{"compound": "indium monotelluride", "system": "film with its surfaces parallel to the (001) planes, about 9 Å thick, with Ga for the outermost In", "method": "RPBE", "remark": "doubtful", "vacuum work function [eV]": 4.2}
{"compound": "TiTa2Si6", "space_group": "C222", "system": "(001) surface, 6.6 Å film", "method": "WC", "vacuum work function [eV]": 4.1}
{"compound": "Hf2Au", "system": "film with its surfaces parallel to the (110) planes, about 9 Å thick, with Cd for the outermost Au", "method": "r2SCAN", "vacuum work function [eV]": 4.3}
{"compound": "TiGeSb", "system": "film with its surfaces parallel to the (100) planes, about 7 Å thick, with Sn for the outermost Sb", "method": "PBEsol", "vacuum work function [eV]": 4.2}
{"compound": "hexagonal La3Y (0001) surface", "space_group": "P63/mmc", "system": "6.0 Å film", "method": "optB86b-vdW", "vacuum work function [eV]": 3.4}
{"compound": "rock-salt ZrN", "space_group": "Fm-3m", "system": "(110) surface, 4.9 Å film", "method": "PBE", "vacuum work function [eV]": 3.2, "measured": "ZrN (Fm-3m): work function = 3.9 eV"}
{"compound": "orthorhombic Cu2InAl3 (110) surface", "space_group": "Fmm2", "system": "8.6 Å film", "method": "PBEsol+D3(BJ)", "vacuum work function [eV]": 4.3}
{"compound": "rhombohedral GeSiCSn (11-20) surface", "space_group": "R3m", "system": "5.6 Å film", "method": "BLYP", "vacuum work function [eV]": 4.4}
{"compound": "AlFeP2S6", "system": "two-dimensional crystal", "method": "vdW-DF2", "remark": "doubtful", "vacuum work function [eV]": 4.6}
{"compound": "monoclinic TiSn2S4Se2", "space_group": "C2/m", "system": "two-dimensional crystal, 2 layers", "method": "LDA", "vacuum work function [eV]": 6.0}
{"compound": "TiW2", "space_group": "Fmmm", "system": "(100) surface, 4.7 Å film", "method": "PBE", "remark": "doubtful", "vacuum work function [eV]": 3.6}
{"compound": "orthorhombic W3MoSi8 (010) surface", "space_group": "Cmmm", "system": "7.9 Å film", "method": "vdW-DF-cx", "vacuum work function [eV]": 4.5}